## Ru(acac)(CO)2/Ru(10-15), acac: acetylacetonate
rev-vdW-DF2 results
remark: some starts fell apart, so it may be short-lived
shortest bond from adsorbate Ru to surface Ru: 2.66 Å
nearest-neighbour C_ads–Ru_surf distance: 2.07 Å
nearest-neighbour O_ads–Ru_surf distance: 1.96 Å
r_max(C–C), adsorbate-internal bonds: 1.51 Å
max. C-O bond length (adsorbate): 1.35 Å
intramolecular Ru–O bond length of the adsorbed species: 2.17 Å

## gas-phase ion-pair formation e⁻ + HfCp(OH)2 → Hf(OH)2⁺ + Cp⁻ + e⁻
r2SCAN-D4//ωB97X-D3(BJ) results
remark: not checked against measurements
thermochemical threshold Eth(0 K): 8.99 eV

## InGaZnO4 in P2/m, hafnium–vacancy defect pair (Hf_In–V_O), cation-ordered, In site with 6 O neighbours (mean 2.19 Å) and O site with 3 In + 1 Zn neighbours (mean 2.12 Å), moment 1 μB in charge state +2 and 0 μB in charge state +1, metastable configuration at charge +2
HSE06 results
remark: one charge is never the lowest (negative U); the pair isn't bound at some charges; one vibration describes it poorly; such barriers missed their lab check, and real ones can be far lower
classical barrier to electron trapping by the defect in charge state +2, from configuration-coordinate curves: 0.01 eV
Marcus-theory energy barrier to electron capture, initial charge +2: 0.02 eV
ΔEb for hole capture, q = +1 (classical, from potential energy curves along the configuration coordinate): 0.25 eV
ΔEb for h⁺ capture (Marcus), initial charge state +1: 0.26 eV

## gas-phase dissociative ionization e⁻ + S(OH)(OEt) → S(OEt)⁺ + OH + 2 e⁻
CCSD(T)//ωB97X-D3(BJ) results
remark: not checked against measurements
thermochemical threshold Eth(0 K): 11.80 eV

## a-Si3N4 with an areal density of 4.3 per nm² for NH2 and 4.3 per nm² for NH, reaction N-H* + SiH3Cl → N-SiH3* + HCl, lateral cell area: 1.16 nm²
rev-vdW-DF2//r2SCAN+rVV10 results
remark: not checked against measurements; its edge-sharing tetrahedra may be unusually reactive; one patch of a glass that a learned potential made; the adsorbed by-product has given its proton to another atom; the slab has a lower form
final-state energy with products adsorbed, relative to reactants at infinite separation: -0.87 eV
byproduct desorption energy, E_des: 1.05 eV

## gaseous Ir(PF3)3⁻, singlet, anion of: tris(trifluorophosphine)iridium
ωB97X-D3(BJ) results
ZPE: 0.834 eV

## the gas-phase reaction Al(CH3CH(CH3)O)(CH3)2 + cyclo[OSiH2OSiH2OSiH2OSiH2] → Al(OSiH2OSiH2OSiH2OSiH2OCH(CH3)2)(CH3)2, second reactant: a molecular model of a siloxane ring of four Si; surface modeled: silica
PW6B95-D3(BJ)//ωB97X-D3(BJ) results
remark: not checked against measurements
TS enthalpy at 298 K relative to separated reactants (singlet pathway, step 2 of 2): -93.8 kJ mol⁻¹

## In-site Ti with added H close to the a-HfO2/a-In2O3 interface, 3.0 Å from interface 1 on the amorphous In2O3 side
HISS results
remark: one site in one model; the same calculation in HSE06 missed its lab check
Et − Ev (+4/+2), a-In2O3: 1.73 eV

## an isolated pair of neutral Be and I atoms, lowest electronic state found, head-on collision, by centre-of-mass energy
scalar-relativistic Hartree-Fock results
remark: not checked against measurements
minimum approach distance at an energy of 1 eV: 1.675 Å
minimum approach distance at an energy of 3 eV: 1.584 Å
minimum approach distance at an energy of 10 eV: 1.397 Å
minimum approach distance at an energy of 30 eV: 1.148 Å
minimum approach distance at an energy of 100 eV: 0.836 Å
minimum approach distance at an energy of 300 eV: 0.598 Å

## breithauptite (NiSb), r2SCAN lattice parameters and atomic positions
LAK results
ballistic conductance per unit area across the (0001) plane: 0.763 ×10¹⁵ S/m²
ballistic conductance per unit area across the (10-10) plane: 0.724 ×10¹⁵ S/m²
ballistic conductance per unit area across the (11-20) plane: 0.726 ×10¹⁵ S/m²
ballistic conductance per unit area across the (10-11) plane: 0.703 ×10¹⁵ S/m²

## a free-standing (001) film of 6 cation layers cut from θ (C2/m) Al2O3, indexed on a 11.8 × 2.9 × 5.6 Å cell, 2×1 cell, with 2 NH3 taken up on each face per 34 Å² cell
r2SCAN+rVV10 results
remark: not checked against measurements
⟨q_Bader⟩ of cations in cation layer 1 (surface layer = 1, average of both faces): 2.50 e
⟨q_Bader⟩ of cations in cation layer 2 (surface layer = 1, average of both faces): 2.50 e
⟨q_Bader⟩ of cations in cation layer 3 (surface layer = 1, average of both faces): 2.50 e

## quartz (SiO2) in P3_221, copper dopant on a silicon site (Cu_Si), charge +1, spin 2, about C2 symmetry, nucleus: O with 2 Si at 1.61 to 1.62 Å, 4.01 Å from the atom with the most spin, mean of 2 alike
HSE06 results
remark: a lower, rearranged state exists
¹⁷O Fermi contact term: -0.12 MHz
b(¹⁷O) in A∥ = a + 2b: -1.55 MHz
e²qQ/h for ¹⁷O: -5.18 MHz
asymmetry parameter of the electric-field-gradient (EFG) tensor: 0.40
integrated spin magnetization in the atom's Voronoi volume: 0.032 electrons
site-projected net spin of p character (PAW sphere): 0.029 electrons

## an isolated pair of neutral Fe and Se atoms, lowest electronic state found
scalar-relativistic r2SCAN results
energy of the second-lowest electron configuration found relative to the lowest at r = 0.25 Å: 0.29 eV
energy of the second-lowest electron configuration found relative to the lowest at r = 0.3 Å: 0.03 eV
energy of the second-lowest electron configuration found relative to the lowest at r = 0.35 Å: 0.09 eV
energy of the second-lowest electron configuration found relative to the lowest at r = 0.4 Å: 0.15 eV
energy of the second-lowest electron configuration found relative to the lowest at r = 0.45 Å: 0.37 eV
energy of the second-lowest electron configuration found relative to the lowest at r = 0.5 Å: 0.08 eV

## an isolated pair of neutral Ga and Sr atoms, lowest electronic state found, relative to the separate atoms
scalar-relativistic CCSD(T) results
remark: not checked against measurements
interaction energy ΔE_int at 0.9 Å: 214.2 eV
interaction energy ΔE_int at 1 Å: 139.6 eV
interaction energy ΔE_int at 1.1 Å: 93.51 eV
interaction energy ΔE_int at 1.2 Å: 63.57 eV
interaction energy ΔE_int at 1.3 Å: 43.73 eV
interaction energy ΔE_int at 1.4 Å: 30.48 eV

## clean Ge(001)-2×1, reaction GeH2(g) → GeH2* (addition to dangling bonds; the Ge atom bridges the two sites) at the two atoms of one dimer (bare Ge and bare Ge), 2.56 nm² cell
r2SCAN+rVV10 results
product Ge-Ge bond distance (shorter of the two bonds formed): 2.43 Å
newly formed Ge–Ge bond length in the product (longer of two): 2.44 Å

## BaIr2Si2 in P21/c, r2SCAN structure, axes b < c < a
r2SCAN + Boltzmann transport with a constant mean free path results
remark: this method missed its lab check; the bands' parts of the mean Hall coefficient nearly cancel, so unequal scattering could change even its sign; so anisotropic that a polycrystal's value can lie far from the mean
ordinary Hall effect (OHE) coefficient averaged over orientations at 295 K (weak field, negative for electrons): 3.29 ×10⁻¹⁰ m³/C

## Si(100)-(2×1), with one Cl on each dimer atom, F atom (bonded to Si of the surface; F-surface Si 1.65 Å) of reacted NF3 (split into N (on Si) and 3 × F (on Si)), coverage 0.85 per nm²
PBEsol ΔSCF on r2SCAN+rVV10 geometries results
remark: not checked against measurements; other products may be lower
F 1s core-level shift (CLS) from the line of F bound to N in gas-phase NF3: -3.56 eV

## atomic Cl adsorbed on diamond(111), with one H on each top C atom, coverage 1.14 per nm²
r2SCAN+rVV10 results
remark: the gap nearly closes, so it's sensitive to the cell and method
shortest non-bonded adsorbate Cl to surface H distance: 2.47 Å

## amorphous 4:2:3 indium-gallium-zinc oxide, O atom (bonded to 2 In, 1 Ga and 1 Zn at 1.88 to 2.43 Å), undefected host, quenched structure no. 2
HSE06 on r2SCAN geometries results
remark: such values missed their lab check; a learned potential made the glass; the sign means little, as η is near 1
electric quadrupole coupling constant C_Q of the O-17 nucleus: 1.64 MHz

## gas-phase DEA reaction ZrOCl + e⁻ → ZrO + Cl⁻
PBE0-D3(BJ)//ωB97X-D3(BJ) results
remark: not checked against measurements; a ground state's spin is unsure
thermochemical threshold Eth(0 K): 1.37 eV

## amorphous 2:1:1 indium-gallium-zinc oxide, In atom (bonded to 5 O at 2.05 to 2.20 Å), undefected host, quenched structure no. 1
r2SCAN with semicore states results
remark: such values missed their lab check, which had only other elements; a learned potential made the glass
¹¹⁵In quadrupole coupling C_Q (eQV_zz/h): 251 MHz

## Ge (Fd-3m) substitutionally doped with 1.4×10²¹ cm⁻³ In (3.12 at.%), periodic arrangement of neutral dopant atoms, undoped bulk r2SCAN cell dimensions, without spin-orbit coupling, E_CBM evaluated at L
LAK on r2SCAN geometries results
remark: the same calculation in HSE06 missed its lab check
theoretical band-gap change ΔEg for jellium hole doping of the pure host to the same carrier concentration: 0.007 eV
increase in the optical gap ΔEg,opt (undoped host, equal hole density in jellium): 0.881 eV
hole optical effective mass (undoped host, same hole concentration, jellium background): 0.329 m_0
unscreened intraband plasma energy ħω_p of the undoped host cell charged with an equal number of holes in jellium: 2.39 eV

## reaction cyclo[CH(Si)CHCHCHCH]* → (Cp)* + Si* on Si/Ti-terminated C54-TiSi2(131) (axes a < b < c)
harmonic transition-state theory on rev-vdW-DF2 results
remark: this method missed its lab check on barriers; the saddle is mainly another motion than the bond's breaking
log10 kf(200 °C) in s⁻¹: 11.0
log10 kf(300 °C) in s⁻¹: 11.2
log10 kf(400 °C) in s⁻¹: 11.4
log10 kb (s⁻¹ per site, unit coverages) at 300 °C: 2.1

## P42/nmc tetragonal ZrO2, Sb on 12.5% of cation sites, compensating O vacancies on 3.12% of O sites, stress-free, Zr28Sb4O62 SQS supercell, one configuration
r2SCAN+rVV10 results
remark: not checked against measurements; the tetragonal cell is distorted, and is tetragonal only on average
Hill bulk modulus, BH: 179 GPa
VRH shear modulus: 59 GPa

## Rh in Fm-3m, free-standing 0.64 nm diameter [100] nanowire, 9 atoms per repeat
RPBE on rescaled r2SCAN geometries results
remark: this method missed its lab check on elements' work functions
WF: 4.35 eV

## amorphous 1:3:2 indium-gallium-zinc oxide, O atom (bonded to 2 In and 2 Ga; 3.56 Å from the defect) at interstitial H (charge +1; as a hydroxyl; nearest metals Ga at 2.5 Å, Zn at 2.7 Å, In at 2.8 Å, Ga at 3.4 Å and Ga at 3.4 Å)
LAK on r2SCAN geometries results
remark: such values missed their lab check; a learned potential made the glass
electric quadrupole coupling constant C_Q of the O-17 nucleus: -2.18 MHz

## the gas-phase reaction SiH2(NEt2)2 + HF → SiHF(NEt2)2 + H2
PBE0-D3(BJ) results
reaction enthalpy change, ΔH_rxn (298 K): -139.4 kJ mol⁻¹
molar reaction entropy Δ_rS_m at 298 K and 1 bar: -31 J/(mol K)

## (001)-oriented monoclinic ZrO2 on amorphous SiO2, model's 62 O atoms bonded to two Si in the amorphous SiO2 in a stack
PBEsol on HSE06 geometries results
remark: atoms' shifts narrowly missed their lab check; one small model of the interface; includes this model's interface dipole
mean initial-state O 1s binding-energy shift (relative to the mean line inside the monoclinic ZrO2): 0.11 eV
lowest initial-state O 1s binding-energy shift (relative to the mean line inside the monoclinic ZrO2): -0.29 eV
highest initial-state O 1s binding-energy shift (relative to the mean line inside the monoclinic ZrO2): 0.70 eV

## Hf(NEtMe)4 adsorbed on 4H-SiC(0001), with one OH on each top Si atom, molecular adsorption, coverage 0.56 nm⁻²
r2SCAN+rVV10 results
remark: an idealized termination
shortest non-bonded adsorbate H to surface O distance: 2.41 Å
largest change in d(Hf–N) from the free to the adsorbed molecule: 0.054 Å

## first transition state in the aqueous cleavage of the Si-N bond of Si(NH2)3-NHSiF3 (a cluster model of silicon nitride) by water, 3 further explicit waters, in pure water, associative path; at this point: Si-O forms
B3LYP-D4/C-PCM results
Si-N bond distance (bond to the leaving group): 1.722 Å
imaginary frequency (absolute value): 95 cm-1
Si-O distance (forming bond): 2.487 Å
∠(incoming group···central atom–leaving group): 82 degrees

## a parallel bilayer of ZrS2 on H-MoTe2 sliding from AbA BcA to AbA CaB stacking, sites lettered from the bottom, anions in capitals, strained to a common lattice
r2SCAN+rVV10 results
remark: not checked against measurements; rough, as the gap is nearly or fully closed
Δ(V_vac,top − V_vac,bottom): 7.2 mV
magnitude of ΔP_2D/2 on switching (out-of-plane dipole per unit area): 0.032 pC/m
interlayer binding energy (in AbA BcA stacking): 20.20 meV/Å²
sliding barrier (out of AbA BcA stacking): 31.52 meV per unit cell
sliding barrier per area (out of AbA BcA stacking): 2.805 meV/Å²
E_barrier for sliding from AbA CaB: 2.52 meV per unit cell

## N on O's site in amorphous In-Ga-Zn oxide (In:Ga:Zn = 1:1:4), at an O site originally bonded to Ga at 1.83 Å, Zn at 1.98 Å, In at 2.05 Å, Fermi level at the conduction band minimum, against ½N2 and ½O2
HSE06 results
remark: a learned potential made the glass; not checked against measurements, and a related check on crystals missed; one site in one model
formation energy in charge state +1: 5.38 eV
formation energy in charge state -1: 4.34 eV